Computed values

Within HSE06+D3(BJ), BiSSbSe₂ (#10) is found to have an average volume per atom of 25 A^3/atom.
Within PBEsol+DMFT, the (101̄0) face of CrKS₂ (#164) (9.3 Å thick film) is found to have a long-time d-shell moment in the paramagnet (maximum over sites) of 3.126 μB and a maximum short-time (τ = 0) d-shell moment of 3.338 μB.
Within EV93, Mo₃Rh₅ (#38) is found to have a density of electronic states g(E) within roughly 0.4 eV on either side of the Fermi level of 0.809 states/eV per atom.
AgAsMn₂Te₄ (#121) was studied in HSE06 (remark: not the ground state), where its magnetic moment equals 1.2 μ_B/atom.
Sc2NbB6 (P6/mmm) was studied in r2SCAN, where its elastic constant C33 equals 431.8 GPa, its elastic constant C44 equals 241.5 GPa, its ν (Hill average) equals 0.114, its polycrystalline longitudinal sound velocity equals 10.77 km s⁻¹, its speed of sound (shear waves, polycrystal) equals 7.107 km s⁻¹ and its Debye temperature derived from elastic moduli equals 1088 K.
A sheet of HfSSe (#12) (5 ML) was studied in LDA, where its electron effective mass m* equals 0.35 mₑ.
Within PBEsol, Cu6InSn (P-6m2) is found to have a density of electronic states g(E) within roughly 0.4 eV on either side of the Fermi level of 0.284 states/eV per atom.
A (10-10) film of MoTa₂W₉ (roughly 8 Å in thickness, a {211} face of the cubic parent, outermost tungsten substituted with rhenium) was studied in HSE06, where its calculated band gap equals 0.0 eV.
Cd₈PbSe₂SnTe₈ (#65) was studied in PBEsol, where its enthalpy of formation equals -0.3 eV per atom.
Neutral Ir on the Rh site in Ir₃Rh (#12) (32-atom supercell, Ir-rich conditions) was studied in r2SCAN, where its formation enthalpy equals 0.0 eV.
Ba₂O₅S (#5) was studied in PBEsol (remark: doubtful: the cell and its end members may not have kept one structure), where its formation energy referenced to the Aea2 phases of BaO₃ and BaS₃ equals -302.4 meV atom⁻¹.
CoCu₄Pt₂ (#1) was studied in r2SCAN, where its magnetic moment equals 0.3 μ_B/atom.